Simulation summary

Crystal; Symmetry; Case; Functional; Result
PbHfO3; P21/m; -; PET-OMAD-S (machine-learned potential); "Hill shear modulus 47.30 GPa; Young's modulus (Voigt–Reuss–Hill average) 118.5 GPa; ν_VRH 0.253; longitudinal wave speed cL in a polycrystal 3.829 km s⁻¹; polycrystalline transverse sound velocity 2.202 km s⁻¹; θD^el 296.8 K"
rhombohedral InAlN2; R3m; -; PET-OMat-S (machine-learned potential); cell volume per atom 13.2 A^3/atom
BaMg2O3; Immm; at 8 GPa; r2SCAN; calculated direct band gap 4.134 eV
rhombohedral YAuO2; R-3m; -; PBEsol; static dielectric constant 11.9
hexagonal ZnMoN2; P6_3/mmc; -; AM05; "C33 478.9 GPa; C44 62.89 GPa; ν_VRH 0.317; longitudinal wave speed cL in a polycrystal 7.261 km s⁻¹; polycrystalline transverse sound velocity 3.761 km s⁻¹; θD^el 589.4 K"
trigonal NbWTiO9; P3m1; -; PET-OMat-S (machine-learned potential); cell volume per atom 15.0 A^3/atom
CdIn2SiO6; R3; +0.75% biaxial strain in the (0001) plane; r2SCAN; cell volume per atom 11.5 A^3/atom
tetragonal TiRh2Sn; I4/mmm; -; PBEsol; "C13 165.7 GPa; C33 312.9 GPa; C44 83.42 GPa; free-carrier plasma energy averaged over all directions 2.719 eV; ħω_p,ab 1.653 eV; ħω_p,c 4.089 eV"